DFT results

With DFT (r2SCAN), we obtain for Li2CdSnS4 (Pmn21) an electrons per atom (filled shells, Cd 4d) of 10, a band centre from the valence band top (filled shells, Cd 4d) of -7.23 eV, an electrons per atom (filled shells, Sn 5s) of 1.1, a band centre from the valence band top (filled shells, Sn 5s) of -7.78 eV, an electrons per atom (filled shells, Sn 5p) of 2.0 and an electrons per atom (filled shells, S 3p) of 5.0. With DFT (r2SCAN), we obtain for Sc5In2Bi (I4/mcm) an electrons per atom (filled shells, Sc 3d) of 1.8, a band centre from the Fermi level (filled shells, Sc 3d) of -1.44 eV, an electrons per atom (filled shells, In 5s) of 1.3, a band centre from the Fermi level (filled shells, In 5s) of -5.93 eV, an electrons per atom (filled shells, In 5p) of 2.7 and a band centre from the Fermi level (filled shells, In 5p) of -2.05 eV. With r2SCAN+rVV10, we obtain for Na3Sr3Bi2Sb (P-62m) an electrons per atom (filled shells, Sb 5p) of 4.8 and a band centre from the valence band top (filled shells, Sb 5p) of -1.27 eV. Calculations on Na3O(OH) (Ima2) with DFT (r2SCAN) yield an electrons per atom (filled shells, O 2p) of 5.3, a band centre from the valence band top (filled shells, O 2p) of -1.69 eV, an electrons per atom (filled shells, H 1s) of 0.3 and a band centre from the valence band top (filled shells, H 1s) of -6.34 eV.